First-principles data

## non-crystalline SiO2 carrying 4.1 OH per nm² of surface, N atom (in C6H18N3Sn; bonded to 2 C and Sn; one of 3 alike) of the adsorbed product of the step O-H* + Sn(NMe2)4 → O-Sn(NMe2)3* + HNMe2, θ = 0.69 nm⁻²
PBEsol ΔSCF on r2SCAN+rVV10 geometries results
remark: not checked against measurements; one small patch, and a learned potential made the glass; the surface is metastable, as it has a lower form; the product may have lower forms
N 1s CLS w.r.t. N coordinated to 2 C and 1 Sn in a free Sn(NMe2)4 molecule: 0.57 eV

## monoclinic hafnium(IV) oxide, lanthanum-for-hafnium substitution next to a tin-for-hafnium substitution, charge 0, spin 1/2, about C1 symmetry, nucleus: La with 7 O at 2.23 to 2.48 Å, part of the defect, 4.45 Å from the atom with the most spin
PBEsol on HSE06 geometries results
remark: the isotropic part lacks core polarization
isotropic hyperfine constant a_iso of ¹³⁹La: 79.9 MHz
anisotropic HF constant b of ¹³⁹La (defined by A∥ = a + 2b): 30.6 MHz